ordered Sc0.5In0.5N (P4/mmm, No. 123) / r2SCAN (remark: doubtful: it includes the strain energy of another functional's geometry) / E_mix (ref. ScN and InN, both Fm-3m) 59.81 meV/atom